Within r²SCAN+U shifted to the HSE06 gap, Lu1 O6 V2 (space group P-1) is found to have a refractive index at long wavelengths of 2.29, an electronic permittivity of 5.24, a refractive index at 589 nm of 2.45, a birefringence at long wavelengths of 0.210, a birefringence at 589 nm of 0.294 and an onset of direct absorption at 1 per μm of 2.61 eV.

Tin-119 Mössbauer spectra of Hf1 Mo1 O6 Sn1 (space group P42nm) was studied in DFT-r2SCAN, where its isomer shift against CaSnO3 or SnO2 (Sn) equals 0.22 mm/s, its quadrupole splitting (Sn) equals -0.46 mm/s, its field gradient Vzz (Sn) equals 5.54 ×10²¹ V/m² and its field gradient's asymmetry (Sn) equals 0.09.

Within DFT-r2SCAN, As2 F12 Sr1 (space group I-42d) is found to have an electrons per atom (filled shells, As 4s) of 0.6, a band centre from the valence band top (filled shells, As 4s) of -8.22 eV, an electrons per atom (filled shells, As 4p) of 0.9, a band centre from the valence band top (filled shells, As 4p) of -4.45 eV, an electrons per atom (filled shells, F 2p) of 5.6 and a band centre from the valence band top (filled shells, F 2p) of -1.64 eV.

Ca2RhO4 (space group Pbam) was studied in DFT-r2SCAN, where its magnetisation equals 0.14 T and its spin polarisation at Fermi level equals -100 %.

C16H16BLiO20 (space group I-4) was studied in r²SCAN+rVV10, where its field gradient Vzz (Li) equals 0.009 ×10²¹ V/m², its field gradient's asymmetry (Li) equals 0.00, its quadrupole coupling size (Li) equals 0.0085 MHz, its highest NQR line (Li) equals 0.0042 MHz, its field gradient Vzz (B) equals -0.48 ×10²¹ V/m² and its field gradient's asymmetry (B) equals 0.00.

Within DFT-r2SCAN, Ga3Al5 (space group Cmmm) is found to have an interband ε2 (0.5 eV) of 138, an interband ε2 (0.75 eV) of 56, an interband ε2 (1 eV) of 35, an interband ε2 (1.25 eV) of 39, an interband ε2 (1.5 eV) of 49 and an interband ε2 (2 eV) of 21.

Within DFT-r2SCAN, Na5Mg2Tl4 (space group P2/m) is found to have a computed band gap with spin-orbit coupling of 0.00 eV.

Au1 Nb6 Ti1 (space group Amm2) was studied in DFT-r2SCAN, where its absorption of a small sphere in water (400 to 700 nm) equals 13 μm²/μm³ and its absorption of a small sphere in water (700 to 1350 nm) equals 3.3 μm²/μm³.

Within DFT-HSE06, Mn1 O12 P3 V2 (space group C2/c) is found to have a computed band gap of 0.0 eV.

Within r²SCAN+U, Cs1 Fe1 Mo2 O8 (space group P-3) is found to have a largest spin moment within a sphere of 4.05 μB.

Within DFT-r2SCAN, In1 Li1 O6 Pb2 (space group R3) is found to have a r2SCAN gap without the coupling of 0.93 eV.

Ba6 Ga5 (space group Immm) was studied in DFT-r2SCAN, where its magnetisation equals 0.030 T and its spin polarisation at Fermi level equals -77 %.

B2 TbMg was studied in DFT-r2SCAN, where its permittivity at 633 nm (ε1) equals -1.7 and its permittivity at 633 nm (ε2) equals 20.

Co2As (space group P-62m) was studied in DFT-r2SCAN, where its colour CIELAB (L*) equals 78, its colour CIELAB (a*) equals -1, its colour CIELAB (b*) equals 2 and its colour CIELAB (C*) equals 2.

Within r²SCAN+SOC, Cl4 Hg1 Sn1 Tl2 (space group C2/m) is found to have a r2SCAN gap with the coupling of 1.75 eV.

Cr1 Ir6 Mo1 (space group P-6m2) was studied in DFT-r2SCAN, where its states at the Fermi level per eV per atom of its element (Mo 4d) equals 0.55, its states at the Fermi level per eV per atom of its element (Cr 3d) equals 0.94 and its states at the Fermi level per eV per atom of its element (Ir 5d) equals 0.52.